- CrTiF7 (No. 20): r2SCAN+U+rVV10 density 3.73 g/cm^3
- Ca3LaNi2Co2N4(101) (No. 81): r2SCAN surface energy σ 1.5 J/m2
- Sr4ON2 (No. 10): r2SCAN density 3.97 g/cm^3, energy above the convex hull of competing phases 9 meV per atom, cohesive energy (E_coh) 4.13 eV per atom, D(E_F) 0.11 per eV per atom
- Na3FeN2 (No. 206): r2SCAN maximum local magnetic moment 3.37 μB, magnetisation μ_0M 0.00 T, energy advantage of parallel spin alignment over the best alternative arrangement -452 meV per magnetic atom